At the optB88-vdW on rev-vdW-DF2 geometries level, an ordered monolayer of the alkyne C6H10 (R-C≡CH → RCC* + ½ H2, R = butyl) on clean (100) facet of TiN (3.74 × 10¹⁴ molecules/cm², 1 per cell) (remark: not checked against measurements) shows a reaction energy per molecule (from the uncoated surface and the gas, negative if favourable) of -0.90 eV.
At the BEEF-vdW on rev-vdW-DF2 geometries level, an ordered monolayer of the silanetriol C8H20O3Si (O-H* + R-Si(OH)3 → O-Si(OH)2R* + H2O, R = octyl) on 4H-SiC(0001), with one OH on each top Si atom (3.49 × 10¹⁴ molecules/cm², 2 per cell) (remark: not checked against measurements; on the hexagonally stacked one of this polytype's two terraces; the silanes aren't cross-linked) shows a reaction energy per molecule (from the uncoated surface and the gas, negative if favourable) of -0.53 eV.
At the BEEF-vdW on rev-vdW-DF2 geometries level, an ordered monolayer of the amine C18H39N (R-NH2 → RNH2*, R = octadecyl) on clean alpha-Al₂O₃ (0001) (2.56 × 10¹⁴ molecules/cm², 1 per cell) (remark: not checked against measurements) shows a reaction energy per molecule (from the uncoated surface and the gas, negative if favourable) of -2.79 eV.
At the optB88-vdW on rev-vdW-DF2 geometries level, an ordered monolayer of the sulfonic acid C12H26O3S (R-SO3H → RSO3* + ½ H2, R = dodecyl) on bare Ru(0001) surface (3.17 × 10¹⁴ molecules/cm², 1 per cell) (remark: not checked against measurements) shows a reaction energy per molecule (from the uncoated surface and the gas, negative if favourable) of -3.06 eV.
At the BEEF-vdW on rev-vdW-DF2 geometries level, an ordered monolayer of the carboxylic acid C9H18O2 (R-COOH → RCOO* + ½ H2, R = octyl) on bare Co(0001) (3.81 molecules per nm², 1 per cell) (remark: not checked against measurements) shows a reaction energy per molecule (from the uncoated surface and the gas, negative if favourable) of -1.29 eV and a work function of the uncoated surface of 5.14 eV.
At the r2SCAN+rVV10 on rev-vdW-DF2 geometries level, an ordered monolayer of the carboxylic acid C9H18O2 (R-COOH → RCOO* + H*, R = octyl, H* on a surface anion) on bare Cu2O(111) (4.84 molecules per nm², 3 per cell) (remark: not checked against measurements; a non-stoichiometric surface may be more stable; not every molecule is bonded to the surface; protons moved, so the layer isn't quite the equation's product; includes a rearrangement of the surface) shows a reaction energy per molecule (from the uncoated surface and the gas, negative if favourable) of -2.00 eV.
At the BEEF-vdW on rev-vdW-DF2 geometries level, an ordered monolayer of the thiol C4H10S (R-SH → RS* + ½ H2, R = butyl) on bare Rh(111) (4.02 molecules per nm², 1 per cell) (remark: not checked against measurements) shows a reaction energy per molecule (from the uncoated surface and the gas, negative if favourable) of -1.73 eV and a work function of the uncoated surface of 5.35 eV.
At the r2SCAN+rVV10 on rev-vdW-DF2 geometries level, an ordered monolayer of the alkene C14H12 (Si-H* + R-CH=CH2 → Si-CH2CH2R*, R = biphenyl-4-yl) on Si(111), with one H on each top Si atom (3.91 molecules per nm², 2 per cell) (remark: not checked against measurements) shows a reaction energy per molecule (from the uncoated surface and the gas, negative if favourable) of -2.12 eV.
At the BEEF-vdW on rev-vdW-DF2 geometries level, an ordered monolayer of the phosphonic acid C4H11O3P (R-PO(OH)2 → RPO3H* + ½ H2, R = butyl) on bare Ta(110) (3.72 molecules per nm², 2 per cell) (remark: not checked against measurements) shows a reaction energy per molecule (from the uncoated surface and the gas, negative if favourable) of -2.77 eV and a work function of the uncoated surface of 5.00 eV.
According to BEEF-vdW on rev-vdW-DF2 geometries, an ordered monolayer of the carboxylic acid C12H25NO2 (R-COOH → RCOO* + ½ H2, R = 11-aminoundecyl) on bare Cu(111) (3.64 molecules per nm², 1 per cell) (remark: not checked against measurements) has a reaction energy per molecule (from the uncoated surface and the gas, negative if favourable) of -1.23 eV and a work function of the uncoated surface of 4.99 eV.
According to r2SCAN+rVV10 on rev-vdW-DF2 geometries, an ordered monolayer of the carboxylic acid C3H6O2 (R-COOH → RCOO* + H*, R = ethyl, H* on a surface anion) on bare monoclinic HfO₂(001) substrate (2.53 × 10¹⁴ molecules/cm², 2 per cell) (remark: not checked against measurements; includes a rearrangement of the surface) has a reaction energy per molecule (from the uncoated surface and the gas, negative if favourable) of -3.15 eV.
At the optB88-vdW on rev-vdW-DF2 geometries level, an ordered monolayer of the phosphonic acid C8H19O3P (R-PO(OH)2 → RPO3* + H2, R = octyl) on bare W(110) surface (4.04 × 10¹⁴ molecules/cm², 2 per cell) (remark: not checked against measurements) shows a reaction energy per molecule (from the uncoated surface and the gas, negative if favourable) of -4.30 eV.